{"formula": "Ga2O3 with an amorphous structure", "case": "Ga atom (bonded to 5 O at 1.87 to 2.02 Å), sample 3, generated by quenching, no defect introduced", "xc": "HSE06 on r2SCAN geometries", "remark": "such values missed their lab check; a learned potential made the glass", "C_Q(⁷¹Ga) [MHz]": 6.2}
{"formula": "a-InGaZnO4 cooled at a rate of 270 × 10¹² K/s", "case": "Ga atom (bonded to 4 O and 1 H; to 5 O without the defect; 1.82 Å from the defect) at an O vacancy holding one H (charge +1; as H on metal; the missing O was bonded to 1 In, 1 Ga and 1 Zn; nearest metals Ga at 1.8 Å, Zn at 1.9 Å, In at 2.2 Å, Zn at 3.2 Å and Ga at 3.2 Å)", "xc": "LAK on r2SCAN geometries", "remark": "such values missed their lab check; a learned potential made the glass", "C_Q(⁷¹Ga) [MHz]": -17.5}
{"formula": "non-crystalline In–Ga–Zn oxide with [In]:[Ga]:[Zn] = 1:3:2", "case": "Ga atom (with a share of the trapped electrons; neighbours O at 1.85, 1.89 and 1.95 Å; nearest metal Ga at 2.54 Å; 2.38 Å from the defect) at interstitial H (charge -1; as a hydroxyl; nearest metals Ga at 2.4 Å, In at 2.7 Å, In at 2.8 Å, Ga at 3.1 Å and Zn at 3.4 Å)", "xc": "HSE06 on r2SCAN geometries", "remark": "such values missed their lab check; a learned potential made the glass; metals trap two of the electrons, and in HSE06 such forms are almost never as stable as charge +1", "C_Q(⁷¹Ga) [MHz]": -20.7, "EFG asymmetry parameter η": 0.53}
{"formula": "non-crystalline In-Ga oxide of metal composition In:Ga = 1:5", "case": "Ga atom (neighbours O at 1.94, 1.96, 1.99 and 1.99 Å; H at 1.60 Å; nearest metal Ga at 2.96 Å; 1.6 Å from the defect) at interstitial H (charge -1; as H on metal; nearest metals Ga at 1.6 Å, In at 2.5 Å, Ga at 3.0 Å, Ga at 3.2 Å and Ga at 3.5 Å)", "xc": "r2SCAN", "remark": "such values missed their lab check; a learned potential made the glass; usually not the lowest form at this charge; the sign means little, as η is near 1", "C_Q(⁷¹Ga) [MHz]": -28.3, "EFG asymmetry parameter η": 1}
{"formula": "non-crystalline In–Ga–Zn oxide with [In]:[Ga]:[Zn] = 1:2:1", "case": "Ga atom (bonded to 4 O; 3.79 Å from the defect) at an O vacancy holding two H (charge 0; as two H on metals; the missing O was bonded to 3 In; nearest metals In at 2.1 Å, In at 2.1 Å, In at 2.1 Å, Ga at 3.2 Å and Zn at 3.7 Å)", "xc": "LAK on r2SCAN geometries", "remark": "such values missed their lab check; a learned potential made the glass; the sign means little, as η is near 1", "C_Q(⁷¹Ga) [MHz]": 18.2}
{"formula": "amorphous Ga-Zn oxide (Ga:Zn = 1:1)", "case": "Ga atom (bonded to 5 O; 3.24 Å from the defect) at interstitial H (charge -1; as H on metal; nearest metals Ga at 1.6 Å, Zn at 2.4 Å, Ga at 3.0 Å, Ga at 3.2 Å and Zn at 3.3 Å)", "xc": "r2SCAN", "remark": "such values missed their lab check; a learned potential made the glass; usually not the lowest form at this charge", "C_Q(⁷¹Ga) [MHz]": 23.7, "EFG asymmetry parameter η": 0.48}